{"compound": "rhombohedral KYTe2", "space_group": "R-3m", "method": "r2SCAN+rVV10", "formation energy [eV per atom]": -1.7}
{"compound": "hexagonal RbGd2H2O2", "space_group": "P63/mmc", "method": "r2SCAN meta-GGA", "formation energy [eV per atom]": -1.9}
{"compound": "CsTa28Nb16Bi8", "space_group": "P4/mmm", "method": "r2SCAN meta-GGA", "formation energy [eV per atom]": 0.0}
{"compound": "orthorhombic Sr2Mn2O5", "space_group": "Pbam", "method": "r2SCAN+U", "formation energy [eV per atom]": -2.6}
{"compound": "Mg2PN3", "space_group": "P42/mnm", "method": "r2SCAN meta-GGA", "formation energy [eV per atom]": -1.1}
{"compound": "BO", "space_group": "R-3m", "method": "r2SCAN+D4", "formation energy [eV per atom]": -1.9}
{"compound": "cubic ErOs", "space_group": "Pm-3m", "method": "r2SCAN meta-GGA", "formation energy [eV per atom]": -0.2}
{"compound": "triclinic Y5Ge4Se14", "space_group": "P-1", "method": "r2SCAN+rVV10", "formation energy [eV per atom]": -1.2}
{"compound": "trigonal NaTi6B10Sb2", "space_group": "P-3m1", "method": "r2SCAN+rVV10", "formation energy [eV per atom]": -0.9}
{"compound": "Bi2NiO4", "space_group": "P4/ncc", "method": "r2SCAN+U", "formation energy [eV per atom]": -1.3}
{"compound": "Tl2C2O4", "space_group": "Pbam", "method": "r2SCAN+rVV10", "formation energy [eV per atom]": -1.1}
{"compound": "BaLa3Ga4", "space_group": "Pmm2", "method": "r2SCAN+rVV10", "formation energy [eV per atom]": -0.6}